Task: estimate the RPBE + defect scattering theory result for an Au_Nb center in cubic columbium in Im-3m.
Answer: dilute-limit defect resistivity per at.% 3.28 μΩ cm per at.%

Q: What does r2SCAN+rVV10 give for Mo/Cu(110) (single adatom, 1.5% biaxial tensile strain) (remark: the adatom is metastable, as it's lower once it enters or rearranges the surface)?
A: The distance to the closest Cu atom at the energetically most favorable site is 2.57 Å, the height above the topmost atom of the clean surface at the most stable adsorption site is 1.39 Å, the q_Bader at the most stable adsorption site is 0.40 e and the Hirshfeld spin moment (absolute value) of the adsorbed atom at its global-minimum adsorption site is 3.73 Bohr magnetons.